Computed values

Hf-Ni-Bi compound HfNiBi (Pmma, orthorhombic) | r²SCAN+rVV10 | calculated band-gap energy: 0.00 eV